Relaxed structures from a DFT study of Ta at the coincidence interface of Rh(111) with β-Si3N4(0001)

They can include metastable forms and reference structures, such as a clean host or a free molecule. Learned potentials proposed many of the starting structures, and made any amorphous part.

A periodic cell (N96Rh124Si72Ta), relaxed in r2SCAN with the first 67 atoms held:
293
Lattice="13.4368 0 0 -6.7184 11.6366 0 0 0 22.7301" pbc="T T T"
Rh 10.272 2.327 1.402
Rh 6.217 4.758 1.366
Rh -0.51 6.887 1.366
Rh 3.595 9.337 1.402
Rh -5.709 11.634 1.366
Rh -0.433 11.614 1.402
Rh -0.466 2.345 1.535
Rh 4.921 2.306 1.535
Rh 8.904 4.659 1.485
Rh 2.261 6.991 1.535
Rh -1.768 9.264 1.485
Rh 6.298 9.356 1.485
Rh 11.728 0.051 1.618
Rh 7.529 2.377 1.618
Rh 0.896 9.215 1.618
Rh 3.647 0.031 1.661
Rh 8.957 0.002 1.681
Rh 2.267 2.318 1.717
Rh -1.8 4.586 1.661
Rh 0.871 4.637 1.717
Rh 3.578 4.687 1.717
Rh -3.114 6.835 1.651
Rh 4.869 7.025 1.661
Rh 7.474 7.039 1.651
Rh -4.362 9.404 1.651
N 11.208 1.064 20.898
N 2.041 1.397 20.892
N 6.912 1.42 20.898
N 4.489 4.951 20.892
N 0.186 5.294 20.892
N 8.804 5.269 20.897
N -2.246 8.872 20.897
N 6.876 9.138 20.897
N 2.033 9.158 20.898
Si 5.164 1.6 20.961
Si -1.199 2.488 20.961
Si 9.484 3.67 20.998
Si -1.53 5.523 21.014
Si 5.545 6.323 21.014
Si 2.751 7.554 20.961
Si 5.152 9.348 20.998
Si -1.201 10.26 20.998
Si -4.018 11.432 21.014
N -2.229 3.908 21.07
N 4.496 7.736 21.07
N -2.269 11.634 21.07
N 2.239 3.881 22.198
N 8.957 0.002 22.286
Si 10.708 0.246 22.33
Si 7.87 1.396 22.33
Si 1.521 2.25 22.301
N -0.155 2.424 22.279
N 4.697 2.535 22.279
Si 4.01 4.075 22.301
Si 1.185 5.318 22.301
N 2.175 6.682 22.279
N -4.48 7.76 22.282
Si 1.574 10 22.33
N 9.006 2.753 22.417
Si 8.342 6.039 22.371
N 6.59 6.101 22.415
N -1.86 6.539 22.415
Si -2.683 8.087 22.371
Si 7.775 9.152 22.371
N 4.597 10.22 22.417
N -0.169 10.305 22.417
N -4.733 10.638 22.415
Rh 6.279 1.545 3.688
Rh 11.611 1.562 3.684
Rh 8.922 6.195 3.749
Rh -3.109 8.527 3.746
Rh 2.243 8.566 3.697
Rh 7.601 8.578 3.747
Rh 0.876 1.54 3.759
Rh 3.622 1.564 3.821
Rh 8.949 1.576 3.792
Rh -0.476 3.85 3.828
Rh 4.944 3.89 3.765
Rh 7.596 3.898 3.806
Rh 10.291 3.869 3.806
Rh -1.788 6.203 3.792
Rh 0.874 6.238 3.756
Rh 6.246 6.211 3.792
Rh 3.553 6.255 3.821
Rh -0.459 8.531 3.808
Rh 4.901 8.556 3.792
Rh -4.481 10.887 3.787
Rh -1.778 10.88 3.794
Rh 0.878 10.865 3.794
Rh 3.584 10.869 3.797
Rh 6.279 10.875 3.801
Rh 2.234 3.889 3.868
Rh 2.214 0.807 5.947
Rh 8.946 7.775 5.878
Rh 4.939 0.811 5.978
Rh 7.608 0.806 5.95
Rh 10.295 0.78 5.954
Rh 12.966 0.801 5.963
Rh 0.868 3.121 6.007
Rh 3.58 3.102 6.007
Rh 6.265 3.108 5.985
Rh 8.954 3.132 5.991
Rh 11.633 3.094 5.992
Rh 4.91 5.43 5.956
Rh 7.593 5.444 5.965
Rh -0.435 5.456 5.955
Rh 2.241 5.455 5.993
Rh 10.286 5.451 5.966
Rh -1.792 7.77 5.969
Rh 0.893 7.785 5.986
Rh 3.547 7.791 5.988
Rh 6.26 7.782 5.959
Rh -5.83 10.11 5.963
Rh -3.146 10.098 5.956
Rh -0.486 10.112 5.969
Rh 2.208 10.096 5.953
Rh 4.935 10.098 5.955
Rh 0.859 0.026 8.121
Rh 3.542 0.05 8.089
Rh 8.935 0.023 8.124
Rh 6.241 0.073 8.138
Rh -1.758 4.689 8.098
Rh 6.26 4.655 8.141
Rh -3.188 7.027 8.133
Rh -0.446 7.019 8.141
Rh 4.902 6.975 8.095
Rh 7.637 7.029 8.122
Rh -4.497 9.284 8.126
Rh 2.218 2.349 8.167
Rh 10.319 2.326 8.157
Rh 7.635 2.393 8.191
Rh 0.892 4.689 8.159
Rh 3.575 4.679 8.173
Rh 8.98 4.692 8.18
Rh 3.531 9.317 8.157
Rh 6.242 9.29 8.18
Rh -1.845 9.357 8.169
Rh 0.829 9.354 8.228
Rh 4.932 11.612 8.15
Rh -0.437 2.34 8.257
Rh 4.901 2.373 8.274
Rh 2.221 7 8.296
Rh 6.318 6.238 10.175
Rh -1.845 6.279 10.19
Rh -4.534 10.823 10.17
Rh 8.98 1.604 10.334
Rh 2.217 3.904 10.299
Rh 10.464 3.865 10.288
Rh 4.772 8.424 10.322
Rh 3.533 10.866 10.272
Rh -1.871 11.049 10.283
Rh 0.825 10.983 10.344
Rh 11.641 1.441 10.354
Rh 6.348 1.714 10.379
Ta 2.029 8.683 10.406
Rh 6.221 10.806 10.397
Rh 0.924 1.468 10.516
Rh 3.538 1.732 10.529
Rh -0.318 3.798 10.489
Rh 4.966 3.979 10.49
Rh 7.673 3.97 10.494
Rh 0.763 6.232 10.501
Rh 8.98 6.225 10.463
Rh 7.605 8.528 10.469
Rh -3.219 8.571 10.478
Rh -0.57 8.592 10.457
Rh 3.404 6.152 10.553
N 2.095 1.344 12.278
Si 9.324 3.647 12.322
N 4.503 4.996 12.289
N 8.623 5.231 12.273
N 0.164 5.277 12.296
Si -1.557 5.535 12.311
Si 5.638 6.324 12.319
N -2.149 8.699 12.273
N 7.016 9.217 12.313
Si 5.326 9.467 12.327
Si -1.111 10.084 12.317
Si -4.016 11.34 12.312
N 11.249 1.19 12.388
N 6.795 1.276 12.379
Si 5.097 1.513 12.373
Si -1.177 2.559 12.368
N 11.089 3.929 12.379
N 4.654 7.81 12.431
N 2.139 8.94 12.397
N -2.233 11.468 12.384
Si 2.932 7.394 12.479
N 2.257 3.852 13.589
N 2.263 11.575 13.603
Si 10.722 0.212 13.669
Si 7.897 1.335 13.672
Si 1.574 2.253 13.676
Si 3.986 4.067 13.676
Si 1.201 5.234 13.697
Si 8.256 6.132 13.709
N -4.447 7.719 13.668
Si -2.711 7.899 13.704
Si 7.976 9.14 13.727
Si 1.603 9.945 13.699
N 4.753 10.262 13.746
N -0.158 2.489 13.77
N 4.667 2.453 13.764
N 8.889 2.788 13.753
N -2.017 6.322 13.783
N 6.541 6.313 13.792
N 2.293 6.598 13.847
N -0.145 10.107 13.75
N -4.461 10.551 13.788
N 11.21 1.018 15.163
N 2.024 1.395 15.151
N 6.954 1.383 15.166
Si 5.213 1.591 15.185
Si -1.188 2.431 15.182
Si 9.445 3.655 15.175
N 11.2 3.843 15.153
N 4.506 4.884 15.152
N 0.231 5.282 15.166
N 8.742 5.267 15.163
Si -1.521 5.452 15.196
Si 5.529 6.316 15.198
Si 2.749 7.537 15.238
N 4.493 7.743 15.173
N -2.213 8.765 15.157
N 2.039 9.139 15.193
N 6.962 9.164 15.169
Si 5.214 9.358 15.177
Si -1.172 10.181 15.173
Si -3.96 11.43 15.195
N -2.208 11.613 15.151
Si 10.717 0.174 16.596
Si 7.93 1.395 16.601
Si 1.541 2.249 16.593
N -0.211 2.424 16.62
N 4.728 2.449 16.617
N 8.95 2.83 16.628
N 2.251 3.86 16.581
Si 4.001 4.051 16.595
Si 1.206 5.275 16.609
Si 8.263 6.129 16.605
N -1.997 6.324 16.632
N 6.509 6.304 16.638
N -4.467 7.74 16.604
Si -2.719 7.931 16.604
Si 7.932 9.16 16.614
Si 1.544 10.011 16.611
N -0.208 10.178 16.626
N 4.73 10.209 16.621
N -4.476 10.592 16.637
N 2.252 11.617 16.591
N 2.235 6.702 16.658
N 11.219 1.015 18.042
N 2.008 1.397 18.043
N 6.95 1.426 18.046
N 4.506 4.896 18.039
N 0.222 5.305 18.048
N -2.216 8.778 18.046
Si 5.196 1.597 18.063
Si -1.195 2.449 18.06
Si 9.457 3.675 18.074
N -2.235 3.869 18.085
N 8.731 5.278 18.052
Si -1.529 5.481 18.089
Si 5.532 6.327 18.087
Si 2.74 7.558 18.084
N 4.489 7.747 18.093
N 2.01 9.161 18.058
N 6.945 9.186 18.052
Si 5.195 9.357 18.076
Si -1.194 10.209 18.072
Si -3.983 11.431 18.088
N -2.234 11.625 18.086
Si 10.71 0.18 19.48
Si 7.928 1.42 19.483
Si 1.526 2.263 19.475
N -0.223 2.446 19.494
N 4.712 2.454 19.491
N 8.965 2.839 19.526
N 2.243 3.874 19.49
Si 3.996 4.061 19.477
Si 1.204 5.296 19.483
Si 8.262 6.14 19.491
N 6.512 6.313 19.534
N -2.006 6.353 19.531
N 2.237 6.719 19.506
N -4.476 7.754 19.513
Si -2.729 7.956 19.492
Si 7.914 9.166 19.497
Si 1.525 10.03 19.484
N -0.223 10.215 19.524
N 4.702 10.208 19.521
N -4.498 10.594 19.535
N 2.243 11.634 19.509

A periodic cell (N96Rh124Si72Ta), relaxed in r2SCAN with the first 67 atoms held:
293
Lattice="13.4368 0 0 -6.7184 11.6366 0 0 0 22.7301" pbc="T T T"
Rh 10.272 2.327 1.402
Rh 6.217 4.758 1.366
Rh -0.51 6.887 1.366
Rh 3.595 9.337 1.402
Rh -5.709 11.634 1.366
Rh -0.433 11.614 1.402
Rh -0.466 2.345 1.535
Rh 4.921 2.306 1.535
Rh 8.904 4.659 1.485
Rh 2.261 6.991 1.535
Rh -1.768 9.264 1.485
Rh 6.298 9.356 1.485
Rh 11.728 0.051 1.618
Rh 7.529 2.377 1.618
Rh 0.896 9.215 1.618
Rh 3.647 0.031 1.661
Rh 8.957 0.002 1.681
Rh 2.267 2.318 1.717
Rh -1.8 4.586 1.661
Rh 0.871 4.637 1.717
Rh 3.578 4.687 1.717
Rh -3.114 6.835 1.651
Rh 4.869 7.025 1.661
Rh 7.474 7.039 1.651
Rh -4.362 9.404 1.651
N 11.208 1.064 20.898
N 2.041 1.397 20.892
N 6.912 1.42 20.898
N 4.489 4.951 20.892
N 0.186 5.294 20.892
N 8.804 5.269 20.897
N -2.246 8.872 20.897
N 6.876 9.138 20.897
N 2.033 9.158 20.898
Si 5.164 1.6 20.961
Si -1.199 2.488 20.961
Si 9.484 3.67 20.998
Si -1.53 5.523 21.014
Si 5.545 6.323 21.014
Si 2.751 7.554 20.961
Si 5.152 9.348 20.998
Si -1.201 10.26 20.998
Si -4.018 11.432 21.014
N -2.229 3.908 21.07
N 4.496 7.736 21.07
N -2.269 11.634 21.07
N 2.239 3.881 22.198
N 8.957 0.002 22.286
Si 10.708 0.246 22.33
Si 7.87 1.396 22.33
Si 1.521 2.25 22.301
N -0.155 2.424 22.279
N 4.697 2.535 22.279
Si 4.01 4.075 22.301
Si 1.185 5.318 22.301
N 2.175 6.682 22.279
N -4.48 7.76 22.282
Si 1.574 10 22.33
N 9.006 2.753 22.417
Si 8.342 6.039 22.371
N 6.59 6.101 22.415
N -1.86 6.539 22.415
Si -2.683 8.087 22.371
Si 7.775 9.152 22.371
N 4.597 10.22 22.417
N -0.169 10.305 22.417
N -4.733 10.638 22.415
Rh 6.283 1.545 3.692
Rh 11.616 1.565 3.684
Rh 2.249 8.573 3.691
Rh 7.607 8.583 3.749
Rh 0.876 1.545 3.762
Rh 3.625 1.565 3.817
Rh 8.949 1.575 3.797
Rh -0.474 3.852 3.826
Rh 4.947 3.893 3.764
Rh 7.601 3.902 3.804
Rh 10.293 3.873 3.802
Rh -1.785 6.209 3.793
Rh 0.876 6.243 3.758
Rh 6.251 6.217 3.794
Rh 8.925 6.2 3.751
Rh 3.557 6.26 3.825
Rh -3.102 8.532 3.75
Rh -0.455 8.544 3.81
Rh 4.906 8.565 3.795
Rh -4.473 10.888 3.794
Rh -1.77 10.878 3.803
Rh 0.883 10.87 3.812
Rh 3.587 10.871 3.805
Rh 6.283 10.876 3.805
Rh 2.234 3.889 3.868
Rh 2.22 0.81 5.949
Rh 10.313 0.795 5.936
Rh -0.431 5.458 5.949
Rh -4.481 7.781 5.883
Rh 4.933 0.817 5.96
Rh 7.611 0.81 5.973
Rh 12.969 0.801 5.97
Rh 0.872 3.127 6.012
Rh 3.583 3.109 6.007
Rh 6.271 3.111 5.981
Rh 8.963 3.135 5.99
Rh 11.641 3.102 5.991
Rh 4.917 5.434 5.952
Rh 7.601 5.45 5.963
Rh -3.143 5.455 5.964
Rh 2.247 5.469 6.003
Rh -1.782 7.778 5.971
Rh 0.902 7.779 5.957
Rh 3.554 7.802 5.988
Rh 6.269 7.787 5.961
Rh -5.823 10.115 5.968
Rh -3.129 10.105 5.97
Rh -0.457 10.117 6.014
Rh 2.212 10.113 5.976
Rh 4.922 10.098 5.989
Rh 0.867 0.04 8.123
Rh 3.561 0.053 8.107
Rh 10.336 2.34 8.149
Rh -1.75 4.703 8.095
Rh 6.275 4.662 8.14
Rh -3.169 7.033 8.136
Rh -0.427 7.041 8.142
Rh 4.908 6.978 8.095
Rh 7.651 7.035 8.125
Rh -4.479 9.289 8.135
Rh 8.932 0.034 8.216
Rh 6.287 0.066 8.21
Rh 2.227 2.349 8.164
Rh 7.646 2.41 8.177
Rh 0.894 4.704 8.162
Rh 3.581 4.678 8.15
Rh 8.991 4.703 8.178
Rh 3.539 9.333 8.156
Rh 6.259 9.302 8.181
Rh -1.822 9.363 8.188
Rh 0.826 9.379 8.238
Rh 4.933 11.627 8.164
Rh -0.431 2.351 8.271
Rh 4.911 2.377 8.254
Rh 2.216 7.011 8.261
Rh 6.325 6.249 10.175
Rh -1.814 6.293 10.197
Rh -4.552 10.822 10.182
Rh 6.334 1.742 10.329
Rh 8.992 1.666 10.336
Rh 2.236 3.913 10.289
Rh 10.494 3.902 10.293
Rh 4.809 8.452 10.297
Rh 2.129 8.651 10.341
Rh 3.564 10.852 10.33
Rh -1.862 11.038 10.311
Rh 11.638 1.442 10.354
Rh 6.268 10.821 10.424
Rh 0.933 1.494 10.511
Rh 3.542 1.732 10.511
Rh -0.289 3.856 10.519
Rh 4.933 4.016 10.482
Rh 7.671 3.999 10.509
Rh 3.463 6.146 10.48
Rh 8.999 6.243 10.451
Rh 0.813 6.257 10.525
Rh 7.594 8.53 10.476
Rh -3.157 8.582 10.464
Rh -0.498 8.665 10.474
Ta 0.885 11.074 10.485
N 6.87 1.02 12.29
N 2.089 1.355 12.28
Si 5.141 1.454 12.327
Si 9.313 3.654 12.311
N 4.498 4.99 12.274
N 8.603 5.239 12.257
N 0.156 5.26 12.28
Si -1.569 5.545 12.319
Si 5.58 6.354 12.307
N -2.222 8.686 12.312
N 6.976 9.214 12.317
Si 5.282 9.47 12.332
Si -4.042 11.348 12.32
N 11.242 1.196 12.396
Si -1.185 2.567 12.365
N 11.078 3.939 12.385
Si 2.791 7.508 12.357
N 4.566 7.827 12.379
N 2.104 9.075 12.388
Si -1.18 10.037 12.377
N -2.259 11.449 12.403
N 2.267 3.852 13.588
N 2.266 11.585 13.642
Si 10.724 0.216 13.68
Si 7.905 1.317 13.666
Si 1.564 2.261 13.675
N 4.744 2.44 13.71
N 8.852 2.796 13.736
Si 4.003 4.049 13.651
Si 1.209 5.243 13.678
Si 8.214 6.132 13.696
N 8.949 7.713 13.682
Si -2.757 7.889 13.734
Si 7.944 9.141 13.731
Si 1.571 9.97 13.719
N -0.167 2.498 13.77
N -2.031 6.324 13.792
N 6.503 6.332 13.772
N 2.251 6.649 13.766
N -0.183 10.101 13.788
N 4.752 10.271 13.76
N -4.493 10.554 13.792
N 2.02 1.403 15.149
N 6.949 1.371 15.15
N 11.184 3.844 15.15
N 4.498 4.874 15.134
N 8.71 5.265 15.149
N 11.206 1.023 15.171
Si 5.211 1.582 15.169
Si -1.196 2.436 15.184
Si 9.425 3.657 15.166
N 0.23 5.281 15.151
Si -1.526 5.451 15.197
Si 5.507 6.318 15.187
Si 2.73 7.541 15.19
N 4.475 7.744 15.157
N -2.245 8.763 15.177
N 2.026 9.144 15.191
N 6.945 9.161 15.178
Si 5.199 9.356 15.183
Si -1.2 10.177 15.2
Si -3.981 11.431 15.197
N -2.229 11.613 15.16
Si 10.709 0.173 16.601
Si 7.923 1.391 16.594
Si 1.534 2.253 16.593
N -0.217 2.429 16.62
N 4.725 2.447 16.601
N 8.938 2.83 16.62
N 2.245 3.861 16.579
Si 3.995 4.05 16.585
Si 1.202 5.277 16.598
Si 8.245 6.127 16.598
N -2.004 6.32 16.634
N 6.493 6.303 16.626
N 2.231 6.704 16.627
N 8.956 7.735 16.611
Si -2.734 7.925 16.619
Si 7.92 9.157 16.618
Si 1.534 10.008 16.613
N -0.22 10.177 16.639
N 4.718 10.207 16.627
N -4.491 10.593 16.64
N 2.244 11.615 16.595
N 11.214 1.015 18.044
N 2.003 1.399 18.041
N 6.943 1.425 18.04
N 4.501 4.893 18.031
N 0.22 5.307 18.043
N 8.72 5.275 18.045
Si 5.189 1.596 18.056
Si -1.2 2.449 18.061
Si 9.449 3.674 18.069
N 11.196 3.867 18.084
Si -1.532 5.479 18.089
Si 5.524 6.326 18.081
Si 2.734 7.554 18.066
N 4.483 7.745 18.087
N -2.225 8.776 18.054
N 2.003 9.157 18.055
N 6.938 9.184 18.057
Si 5.187 9.354 18.078
Si -1.202 10.208 18.082
Si -3.991 11.431 18.088
N -2.242 11.624 18.087
Si 10.707 0.179 19.482
Si 7.924 1.419 19.48
Si 1.525 2.264 19.475
N -0.225 2.447 19.493
N 4.71 2.454 19.487
N 8.961 2.838 19.523
N 2.241 3.875 19.488
Si 3.994 4.061 19.474
Si 1.202 5.298 19.479
Si 8.257 6.137 19.488
N 6.508 6.311 19.529
N -2.008 6.351 19.532
N 2.236 6.72 19.498
N 8.957 7.751 19.515
Si -2.733 7.952 19.498
Si 7.911 9.165 19.497
Si 1.523 10.027 19.483
N -0.225 10.215 19.527
N 4.698 10.207 19.523
N -4.502 10.594 19.536
N 2.239 11.633 19.508

A slab (N96Rh124Si72Ta), relaxed in r2SCAN with the first 67 atoms held:
293
Lattice="13.4368 0 0 -6.7184 11.6366 0 0 0 34" pbc="T T F"
N 11.208 1.063 15.329
N 2.041 1.396 15.323
N 6.912 1.42 15.329
N 4.489 4.951 15.323
N 0.187 5.293 15.323
N 8.804 5.268 15.328
N -2.246 8.872 15.328
N 6.876 9.137 15.328
N 2.033 9.157 15.329
Si 5.164 1.599 15.392
Si -1.199 2.487 15.392
Si 9.484 3.669 15.429
Si -1.53 5.523 15.445
Si 5.546 6.323 15.445
Si 2.751 7.554 15.392
Si 5.152 9.348 15.429
Si -1.201 10.26 15.429
Si -4.018 11.432 15.445
N -2.229 3.907 15.501
N 4.496 7.736 15.501
N -2.269 11.634 15.501
N 2.239 3.88 16.629
N 8.957 0.001 16.717
Si 1.521 2.249 16.732
N -0.155 2.424 16.71
N 4.697 2.535 16.71
Si 4.01 4.074 16.732
Si 1.185 5.317 16.732
N 2.175 6.682 16.71
N -4.48 7.759 16.713
Si 10.708 0.245 16.761
Si 7.87 1.396 16.761
N 9.006 2.753 16.848
Si 8.342 6.039 16.802
N 6.59 6.101 16.846
N -1.86 6.539 16.846
Si -2.683 8.087 16.802
Si 7.775 9.151 16.802
Si 1.574 9.999 16.761
N 4.597 10.22 16.848
N -0.169 10.304 16.848
N -4.733 10.638 16.846
Rh 6.217 4.757 18.527
Rh -0.51 6.887 18.527
Rh -5.709 11.633 18.527
Rh 10.272 2.327 18.563
Rh 8.904 4.658 18.646
Rh -1.767 9.263 18.646
Rh 3.595 9.336 18.563
Rh 6.298 9.356 18.646
Rh -0.433 11.614 18.563
Rh -0.466 2.344 18.696
Rh 4.921 2.306 18.696
Rh 2.261 6.99 18.696
Rh 3.647 0.03 18.823
Rh 8.957 0.001 18.842
Rh 11.728 0.05 18.779
Rh 7.529 2.376 18.779
Rh -1.799 4.586 18.823
Rh -3.114 6.835 18.813
Rh 4.869 7.025 18.823
Rh 7.474 7.038 18.813
Rh 0.896 9.214 18.779
Rh -4.362 9.404 18.813
Rh 2.267 2.317 18.878
Rh 0.871 4.637 18.878
Rh 3.578 4.686 18.878
N 4.478 -0.001 6.502
N -2.242 3.881 6.502
N 4.48 7.76 6.501
N 11.188 1.039 6.701
N 2.023 1.425 6.703
N 6.943 1.414 6.701
N 4.473 4.921 6.703
N 0.221 5.294 6.703
N 8.74 5.308 6.708
N -2.249 8.797 6.708
N 2.022 9.187 6.701
N 6.943 9.172 6.708
Si 5.361 1.446 6.944
Si 12.006 2.394 6.943
Si 2.786 7.801 6.943
Si 2.787 0.041 6.952
Si 9.504 3.922 6.95
Si -1.36 5.325 6.952
Si 5.29 6.274 6.952
Si 5.362 9.204 6.95
Si -1.43 10.15 6.95
N 8.957 0.001 8.096
Si 10.698 0.184 8.064
Si 7.929 1.417 8.064
Si 1.528 2.28 8.065
N 2.239 3.88 8.097
Si 3.98 4.064 8.065
Si 1.209 5.296 8.065
Si 8.245 6.16 8.071
N -4.479 7.759 8.104
Si -2.739 7.942 8.071
Si 7.929 9.175 8.071
Si 1.527 10.039 8.064
N 4.666 2.42 8.159
N -0.239 2.508 8.159
N 9.008 2.833 8.166
N -2.054 6.299 8.169
N 6.48 6.388 8.169
N 2.29 6.712 8.159
N 4.666 10.178 8.166
N -0.239 10.266 8.166
N -4.428 10.59 8.169
N 4.478 0.001 9.573
N 11.226 0.994 9.583
N 1.965 1.417 9.585
N 6.963 1.469 9.583
Si 5.214 1.614 9.627
Si -1.211 2.437 9.627
Si 9.432 3.711 9.637
N -2.241 3.88 9.573
N 4.508 4.875 9.585
N 0.243 5.348 9.585
N 8.683 5.297 9.59
Si -1.506 5.494 9.64
Si 5.509 6.316 9.64
Si 2.714 7.59 9.627
N 4.479 7.759 9.573
N -2.211 8.752 9.59
N 1.964 9.177 9.583
N 6.962 9.227 9.59
Si 5.214 9.372 9.637
Si -1.211 10.194 9.637
Si -4.005 11.467 9.64
N 8.957 0.001 11.035
Si 10.702 0.186 11.025
Si 7.925 1.42 11.025
Si 1.527 2.274 11.026
N 2.239 3.88 11.039
Si 3.985 4.066 11.026
Si 1.204 5.299 11.026
Si 8.246 6.154 11.033
N -4.48 7.759 11.045
Si -2.735 7.946 11.033
Si 7.923 9.177 11.033
Si 1.526 10.034 11.025
N -0.227 2.454 11.051
N 4.707 2.458 11.051
N 8.956 2.85 11.064
N -2.012 6.338 11.068
N 6.493 6.333 11.068
N 2.237 6.728 11.051
N -0.227 10.213 11.064
N 4.706 10.215 11.064
N -4.483 10.606 11.068
N 4.475 -0.001 12.518
N 11.214 1.024 12.472
N 1.995 1.408 12.473
N 6.943 1.444 12.472
Si 5.189 1.607 12.495
Si -1.205 2.461 12.495
Si 9.451 3.693 12.513
N -2.24 3.884 12.518
N 4.502 4.905 12.473
N 0.22 5.327 12.473
N 8.72 5.291 12.48
Si -1.53 5.494 12.521
Si 5.521 6.337 12.521
Si 2.732 7.572 12.495
N 4.481 7.757 12.518
N -2.224 8.787 12.48
N 1.996 9.172 12.472
N 6.939 9.199 12.48
Si 5.189 9.364 12.513
Si -1.205 10.22 12.513
Si -3.993 11.446 12.521
N 8.957 0.001 13.941
Si 10.706 0.185 13.911
Si 7.924 1.424 13.911
Si 1.523 2.269 13.908
N -0.227 2.453 13.924
N 4.707 2.458 13.924
N 2.239 3.88 13.928
Si 3.992 4.066 13.908
Si 1.202 5.305 13.908
Si 8.258 6.146 13.924
N 2.236 6.729 13.924
N -4.48 7.759 13.948
Si -2.733 7.96 13.924
Si 7.91 9.171 13.924
Si 1.524 10.032 13.911
N 8.962 2.843 13.956
N 6.509 6.32 13.964
N -2.009 6.358 13.964
N -0.225 10.221 13.956
N 4.698 10.213 13.956
N -4.502 10.599 13.964
Rh 6.271 1.532 20.838
Rh 11.631 1.554 20.837
Rh 2.252 8.54 20.837
Rh 0.89 1.524 20.923
Rh 4.948 3.884 20.922
Rh 0.877 6.219 20.921
Rh 8.921 6.186 20.914
Rh -3.104 8.508 20.913
Rh 7.617 8.569 20.913
Rh 3.63 1.541 20.981
Rh 8.954 1.553 20.962
Rh -0.479 3.837 20.981
Rh 2.238 3.873 21.035
Rh 7.6 3.887 20.969
Rh 10.285 3.851 20.956
Rh -1.785 6.184 20.962
Rh 3.564 6.249 20.981
Rh 6.25 6.204 20.963
Rh -0.452 8.511 20.969
Rh 4.916 8.557 20.952
Rh -4.468 10.873 20.962
Rh -1.765 10.854 20.957
Rh 0.89 10.851 20.961
Rh 3.59 10.857 20.965
Rh 6.288 10.863 20.971
Rh -0.442 0.771 23.142
Rh 2.243 0.775 23.143
Rh 4.943 0.771 23.148
Rh 7.62 0.771 23.135
Rh 10.299 0.764 23.134
Rh 6.267 3.102 23.141
Rh 11.636 3.081 23.15
Rh -0.448 5.419 23.144
Rh 4.92 5.426 23.144
Rh 10.29 5.413 23.133
Rh 0.89 7.749 23.141
Rh 3.574 7.769 23.147
Rh 6.266 7.768 23.131
Rh 8.957 7.751 23.093
Rh -3.121 10.075 23.134
Rh 2.234 10.084 23.136
Rh 0.883 3.097 23.167
Rh 3.588 3.089 23.168
Rh 8.947 3.098 23.152
Rh 2.244 5.437 23.166
Rh 7.595 5.431 23.155
Rh -1.789 7.734 23.155
Rh -5.808 10.091 23.157
Rh -0.447 10.07 23.152
Rh 4.934 10.087 23.153
Rh 0.917 -0.001 25.324
Rh -0.457 2.317 25.315
Rh 2.24 2.325 25.338
Rh 4.932 2.314 25.315
Rh 7.611 2.312 25.339
Rh 10.294 2.314 25.32
Rh 0.899 4.644 25.336
Rh 3.575 4.647 25.334
Rh 8.954 4.647 25.321
Rh -1.783 4.665 25.323
Rh 6.254 4.663 25.324
Rh -3.147 6.973 25.301
Rh -0.456 6.956 25.325
Rh 2.241 6.984 25.313
Rh 4.938 6.96 25.323
Rh 7.617 6.986 25.3
Rh -4.473 9.295 25.303
Rh -1.79 9.302 25.323
Rh 0.901 9.307 25.338
Rh 3.583 9.312 25.32
Rh 6.271 9.306 25.323
Rh -3.158 11.628 25.324
Rh -0.443 11.627 25.32
Rh 4.922 11.635 25.339
Ta 2.238 11.631 25.389
Rh 0.894 1.548 27.475
Rh 3.587 1.545 27.479
Rh 6.272 1.543 27.488
Rh 8.956 1.55 27.512
Rh 11.639 1.55 27.488
Rh -0.455 3.874 27.48
Rh 2.239 3.878 27.494
Rh 4.926 3.875 27.474
Rh 7.604 3.891 27.477
Rh 10.306 3.891 27.475
Rh -1.794 6.207 27.47
Rh 0.896 6.206 27.473
Rh 3.585 6.209 27.477
Rh 6.275 6.204 27.47
Rh 8.956 6.202 27.463
Rh -3.138 8.529 27.464
Rh -0.459 8.515 27.479
Rh 2.243 8.537 27.484
Rh 4.937 8.518 27.476
Rh 7.616 8.528 27.466
Rh -4.483 10.855 27.473
Rh -1.81 10.856 27.475
Rh 0.891 10.855 27.513
Rh 3.587 10.857 27.514
Rh 6.288 10.858 27.477
